First-principles data

When CdHgSSe (R3m) (-3% biaxial strain in the (0001) plane) is calculated with revPBE (remark: doubtful: so small a gap may close between the k-points), the calculated band gap Eg is 0.08 eV.

When In3P2Sb (P3m1) is calculated with PET-OMat-S (machine-learned potential), the c44 is 22.83 GPa.

We ran GGA-PBEsol on Nd2CuO4 (I4/mmm) ((001) plane strained biaxially by +0.75%) and found that its out-of-plane strain normal to (001) is -0.444 %.

When Sr2HfPbO6 (C2/m) is calculated with LAK (remark: doubtful), the mh* (harmonic average over directions) is 2.297 m₀.